DFT results

Q: What does r²SCAN give for Hf4Si3Ge (Pmm2)?
A: The ρ is 8.939 g/cm3, the avg. NN distance rNN is 2.721 Å, the unit-cell edge length a is 3.763 Å, the b is 6.606 Å, the unit-cell edge length c is 6.506 Å and the Hf-site bond length averaged over the 10 nearest neighbours is 3.045 Å.

Task: estimate the GGA-PBEsol result for cubic Zr6GaSi (No. 200).
Answer: ρ 6.782 g/cm3, avg. NN distance rNN 2.778 Å, unit-cell edge length a 5.406 Å and Zr-site bond length averaged over the 14 nearest neighbours 3.141 Å

Q: What does GGA-PBEsol give for monoclinic Mg2B2C (No. 12)?
A: The ρ is 2.085 g/cm3, the avg. NN distance rNN is 1.821 Å, the unit-cell edge length a is 4.784 Å, the b is 4.787 Å, the unit-cell edge length c is 6.139 Å and the conventional unit-cell parameter β is 111.3 °.

Task: estimate the rVV10 result for triclinic AsSe3S2F (No. 1).
Answer: ρ 3.778 g/cm3, avg. NN distance rNN 2.146 Å, unit-cell edge length a 4.223 Å, b 4.915 Å, unit-cell edge length c 8.839 Å and average nearest-neighbor distance for sulfur atoms 2.258 Å

Task: estimate the HSE result for monoclinic InCdBiBr2Cl4 (No. 5).
Answer: ρ 3.955 g/cm3, avg. NN distance rNN 2.760 Å, unit-cell edge length a 7.138 Å, b 12.20 Å, unit-cell edge length c 7.121 Å and conventional unit-cell parameter β 92.19 °

Task: estimate the r²SCAN result for tetragonal CaFeMnGe2 (No. 119).
Answer: ρ 5.477 g/cm3, avg. NN distance rNN 2.611 Å, unit-cell edge length a 4.056 Å, unit-cell edge length c 10.91 Å and Fe-site bond length averaged over the 4 nearest neighbours 2.476 Å

Q: What does r²SCAN give for orthorhombic Cu2SnS3 (No. 44)?
A: The ρ is 4.737 g/cm3, the avg. NN distance rNN is 2.318 Å, the unit-cell edge length a is 3.877 Å, the b is 11.49 Å, the unit-cell edge length c is 5.382 Å and the Sn-site bond length averaged over the 4 nearest neighbours is 2.463 Å.
Experimentally, Cu2SnS3 (cubic, F-43m) has a density of 4.69 g/cm³ (X-ray density from lattice parameters).

Task: estimate the r²SCAN result for WSi3O8 (Immm).
Answer: ρ 6.303 g/cm3, avg. NN distance rNN 1.797 Å, unit-cell edge length a 5.704 Å, b 5.945 Å, unit-cell edge length c 6.155 Å and Si-site bond length averaged over the 6 nearest neighbours 1.812 Å

Task: estimate the r²SCAN result for hexagonal ScTi2B6 (No. 191).
Answer: ρ 4.221 g/cm3, avg. NN distance rNN 1.964 Å, unit-cell edge length a 5.303 Å, unit-cell edge length c 3.321 Å and Ti-site bond length averaged over the 12 nearest neighbours 2.419 Å

Task: estimate the r²SCAN result for hexagonal Mo3N (No. 182).
Answer: ρ 9.545 g/cm3, avg. NN distance rNN 2.078 Å, unit-cell edge length a 5.053 Å, unit-cell edge length c 4.749 Å and Mo-site bond length averaged over the 2 nearest neighbours 2.078 Å

Q: What does r²SCAN give for tetragonal BaAu2BAs (No. 107)?
A: The ρ is 8.608 g/cm3, the avg. NN distance rNN is 2.312 Å, the unit-cell edge length a is 4.242 Å, the unit-cell edge length c is 13.23 Å and the Au-site bond length averaged over the 2 nearest neighbours is 2.217 Å.

Task: estimate the HSE result for cubic Na3Sb (Fm-3m) (-0.5% uniaxial strain along [001]).
Answer: ρ 3.061 g/cm3, avg. NN distance rNN 3.227 Å, minimum distance from Sb to its nearest neighbors 3.227 Å, d_max from Sb to its first coordination shell 3.227 Å and mean transverse normal strain 0.232 %
In the lab, unstrained Na3Sb (Na3As type, P63/mmc) shows a density of 2.69 g/cm³ (X-ray density).

Task: estimate the r²SCAN result for tetragonal Fr2BaCl4 (No. 139).
Answer: ρ 3.795 g/cm3, avg. NN distance rNN 3.115 Å, unit-cell edge length a 5.953 Å, unit-cell edge length c 17.91 Å and Ba-site bond length averaged over the 6 nearest neighbours 2.988 Å

Q: What does GGA-PBEsol give for monoclinic Ge3P2As (No. 12)?
A: The ρ is 4.834 g/cm3, the avg. NN distance rNN is 2.386 Å, the unit-cell edge length a is 14.87 Å, the b is 3.755 Å, the unit-cell edge length c is 9.285 Å and the conventional unit-cell parameter β is 109.8 °.

Task: estimate the HSE result for rhombohedral KMgZnBO3Cl2 (No. 146).
Answer: ρ 2.229 g/cm3, avg. NN distance rNN 1.914 Å, unit-cell edge length a 4.952 Å, unit-cell edge length c 27.20 Å, Zn–neighbour distance averaged over the 3 closest atoms 1.960 Å and Mg–neighbour distance averaged over the 3 closest atoms 1.943 Å

Q: What does GGA-PBEsol give for orthorhombic MgTiN2 (No. 59)?
A: The ρ is 3.517 g/cm3, the avg. NN distance rNN is 1.926 Å, the unit-cell edge length a is 3.347 Å, the b is 3.823 Å, the unit-cell edge length c is 7.393 Å and the Mg-site bond distance averaged over the first neighbor shell is 2.045 Å.

Q: What does r²SCAN give for tetragonal ordered Mg0.5Zn0.5O (No. 115) (under an applied pressure of 15 GPa)?
A: The ρ is 4.943 g/cm3, the avg. NN distance rNN is 1.926 Å, the minimum distance from O to its nearest neighbors is 1.922 Å, the d_max from O to its first coordination shell is 1.939 Å and the volumetric change is -13.47 %.

Task: estimate the r²SCAN result for cubic Hf3RuCN3 (No. 221).
Answer: ρ 12.50 g/cm3, avg. NN distance rNN 2.255 Å, unit-cell edge length a 4.510 Å and Ru-site bond length averaged over the 6 nearest neighbours 2.255 Å

Task: estimate the r²SCAN result for tetragonal Ag2GaBSe4 (No. 82).
Answer: ρ 5.785 g/cm3, avg. NN distance rNN 2.267 Å, unit-cell edge length a 5.884 Å, unit-cell edge length c 10.15 Å and average nearest-neighbor distance for selenium atoms 2.078 Å

Q: What does r2SCAN+rVV10 give for monoclinic ordered MoSe1.75S0.25 (No. 8)?
A: The ρ is 6.402 g/cm3, the avg. NN distance rNN is 2.505 Å, the unit-cell edge length a is 26.39 Å, the b is 3.271 Å, the unit-cell edge length c is 5.920 Å and the conventional unit-cell parameter β is 100.4 °.

Q: What does r²SCAN give for monoclinic GaPS2Se2 (No. 5)?
A: The ρ is 3.592 g/cm3, the avg. NN distance rNN is 2.152 Å, the unit-cell edge length a is 8.112 Å, the b is 9.054 Å, the unit-cell edge length c is 5.641 Å and the conventional unit-cell parameter β is 133.9 °.

Task: estimate the GGA-PBEsol result for trigonal Li3ScBi2 (No. 164).
Answer: ρ 6.535 g/cm3, avg. NN distance rNN 2.802 Å, unit-cell edge length a 4.543 Å, unit-cell edge length c 6.879 Å and Sc-site bond length averaged over the 14 nearest neighbours 3.314 Å

Task: estimate the r²SCAN result for monoclinic Y4N2O3 (No. 12).
Answer: ρ 5.070 g/cm3, avg. NN distance rNN 2.244 Å, unit-cell edge length a 11.25 Å, b 3.420 Å, unit-cell edge length c 8.736 Å and conventional unit-cell parameter β 122.8 °

Q: What does r²SCAN give for monoclinic BaSr3Hg4In4 (No. 6)?
A: The ρ is 7.747 g/cm3, the avg. NN distance rNN is 3.096 Å, the unit-cell edge length a is 8.135 Å, the b is 5.021 Å, the unit-cell edge length c is 8.724 Å and the conventional unit-cell parameter β is 91.68 °.

Q: What does r²SCAN give for NbMo2Al (Ama2)?
A: The ρ is 8.167 g/cm3, the avg. NN distance rNN is 2.578 Å, the unit-cell edge length a is 5.034 Å, the b is 7.091 Å, the unit-cell edge length c is 7.105 Å and the Nb-site bond length averaged over the 14 nearest neighbours is 2.922 Å.

Q: What does r²SCAN give for tetragonal BaRhAl6 (No. 123)?
A: The ρ is 4.079 g/cm3, the avg. NN distance rNN is 2.687 Å, the unit-cell edge length a is 4.362 Å, the unit-cell edge length c is 8.603 Å and the Rh-site bond length averaged over the 8 nearest neighbours is 2.562 Å.

Task: estimate the r²SCAN result for orthorhombic GaAl2As3 (No. 31).
Answer: ρ 4.222 g/cm3, avg. NN distance rNN 2.455 Å, unit-cell edge length a 4.015 Å, b 12.04 Å, unit-cell edge length c 5.668 Å and As-site bond length averaged over the 4 nearest neighbours 2.457 Å

Q: What does r²SCAN give for orthorhombic MgTi2Pt2 (No. 71)?
A: The ρ is 10.03 g/cm3, the avg. NN distance rNN is 2.608 Å, the unit-cell edge length a is 4.386 Å, the b is 5.512 Å, the unit-cell edge length c is 6.987 Å and the Ti-site bond length averaged over the 11 nearest neighbours is 2.874 Å.

Q: What does r²SCAN give for hexagonal TaAuAl (No. 194)?
A: The ρ is 13.55 g/cm3, the avg. NN distance rNN is 2.678 Å, the unit-cell edge length a is 4.437 Å, the unit-cell edge length c is 5.818 Å and the Ta-site bond length averaged over the 14 nearest neighbours is 2.941 Å.

Q: What does r²SCAN give for tetragonal LaTi2Si2C (No. 123)?
A: The ρ is 4.935 g/cm3, the avg. NN distance rNN is 2.342 Å, the unit-cell edge length a is 4.203 Å, the unit-cell edge length c is 5.768 Å and the Ti-site bond length averaged over the 2 nearest neighbours is 2.102 Å.

Q: What does r²SCAN give for orthorhombic Al6P3As2Sb (No. 25)?
A: The ρ is 3.217 g/cm3, the avg. NN distance rNN is 2.431 Å, the unit-cell edge length a is 4.002 Å, the b is 4.002 Å, the unit-cell edge length c is 16.97 Å and the Al-site bond length averaged over the 4 nearest neighbours is 2.452 Å.

Q: What does r²SCAN give for rock-salt TaC (No. 225) ([110] axis strained uniaxially by +3%)?
A: The ρ is 14.22 g/cm3, the avg. NN distance rNN is 2.222 Å, the minimum distance from C to its nearest neighbors is 2.222 Å, the d_max from C to its first coordination shell is 2.253 Å and the mean transverse normal strain is -0.752 %.
Experimentally, unstrained TaC (NaCl type, Fm-3m) has a density of 14.65 g/cm³ (X-ray).